DFT results

1. Cu2GaAlSe4 in I-4: HSE06 calculated band gap 1.78 eV; vs lab value: CuAl0.5Ga0.5Se2 (alloy): band gap 2.21 eV (single crystal, 10 K, from A exciton series, wavelength-modulated reflectivity)
2. NdSeCl in No. 14: HSE06 (remark: 4f levels left out) calculated band gap 3.14 eV
3. Cu16Fe7ScSn8Se32 in No. 121: HSE06 calculated band gap 0.00 eV
4. Lu2Zr2O7 in No. 12: r2SCAN+rVV10 calculated band gap 4.50 eV